Simulation summary

| compound | case | theory | d_min(Te_ads-Cu_surf) [angstrom] |
|---|---|---|---|
| TeEt2 adsorbed on bare Cu(111) | coverage 1.14 per nm², intact | rev-vdW-DF2 | 2.59 |